Computed values

diffusion of the interstitial O in bulk C11b MoSi2; RPBE (remark: not checked against measurements); energy barrier for migration: 0.82 eV
alpha-Al2O3 [R-3c], C on O's site next to Ge on Al's site, in its lowest form at each charge; HSE (remark: not checked against measurements); charge-state -1 relaxation volume, Fermi level pinned to the valence band edge: 9.1 Å3; relaxation volume for q = -1, EF at the CBM: 0.8 Å3; dE_f/dε_∥ ((001) biaxial strain, tension positive, charge state -1, EF = E_VBM): -335 meV/%; lowest slope of formation energy vs. tensile strain among defect orientations, uniaxial stress along [100], charge -1, Fermi level at the valence band maximum: -139 meV/%; strain coefficient of the formation energy (tension positive) for uniaxial loading along [100] with free lateral relaxation, most positive over orientations, charge -1, Fermi level at EV: -101 meV/%
OSr [Fm-3m, cubic], brittle cleavage parallel to the (211) crystallographic plane; r²SCAN (remark: this method missed its lab check; may depend on the slab's thickness; leaves out plastic flow and lattice trapping); Griffith critical stress intensity factor K_Ic: 0.64 MPa m^0.5
In-Ga-Zn oxide (amorphous, 5:1:3 metal atomic ratio), Ga atom (bonded to 4 O; 3.75 Å from the defect) at interstitial H (charge -1; as a hydroxyl; nearest metals Zn at 2.6 Å, Zn at 2.6 Å, In at 2.6 Å, In at 2.6 Å and Ga at 2.7 Å); LAK on r2SCAN geometries (remark: such values missed their lab check; a learned potential made the glass; metals trap two of the electrons, and in HSE06 such forms are almost never as stable as charge +1; includes a lasting rearrangement of the glass); nuclear quadrupole coupling constant C_Q of ⁷¹Ga: 24.3 MHz
isolated slab with 8 metal-atom layers built from bulk P42/nmc HfO2 in the (101) orientation, hkl in the 3.6 × 3.6 × 5.2 Å cell setting, 4 H2O/45 Å² adsorbed on each face; PBEsol on r2SCAN+rVV10 geometries (remark: not checked against measurements; it may have no barrier to the lower form; sensitive to the arrangement of H; only metastable); absolute difference in E_vac between the top and bottom surfaces: 0.00 eV
amorphous In-Ga-Zn oxide (In:Ga:Zn = 1:1:2), O atom (bonded to 1 In and 2 Zn at 1.91 to 2.06 Å), defect-free, quenched sample 7; LAK on r2SCAN geometries (remark: such values missed their lab check; a learned potential made the glass); ¹⁷O C_Q: 4.81 MHz
Al(N(CH3)2)2Cl adsorbed on Al/Cu-terminated θ-CuAl2(101); rev-vdW-DF2 (remark: this method missed its lab check on binding energies); G_ads (harmonic), 10 Pa, 200 °C: -0.90 eV; G_ads (harmonic), 10 Pa, 300 °C: -0.59 eV; G_ads (harmonic), 10 Pa, 400 °C: -0.28 eV
a-In-Ga-Zn-O (In:Ga:Zn = 10:1:1) containing an O_i defect, mean across sites, EF at CBM, reservoir ½O2; HSE (remark: a learned potential made the glass; not checked against measurements, and a related check on crystals missed); formation energy in charge state -2: -0.26 eV